At the HISS level, an O vacancy with added F near the interface of orthorhombic HfO$_{2}$(100) on amorphous SiO$_{2}$ (0.7 Å into the orthorhombic HfO2 from interface 1) (remark: one site in one model; shallow levels aren't counted) shows a lowest-formation-energy charge state at the VBM of orthorhombic HfO$_{2}$ of 1 e and a favoured charge state with the Fermi level at the conduction band edge of orthorhombic HfO$_{2}$ of -1 e. At the r2SCAN level, V_O near the interface of orthorhombic HfO$_{2}$ with its (100) face on amorphous Al$_{2}$O$_{3}$ (4.2 Å into the amorphous Al2O3 from interface 1, at a site bonded to 3 Al) (remark: one site in one model; shallow levels aren't counted; a lower structure may be missing) shows a lowest-formation-energy charge state at the VBM of orthorhombic HfO$_{2}$ of 2 e and a favoured charge state with the Fermi level at the conduction band edge of orthorhombic HfO$_{2}$ of 0.00 e.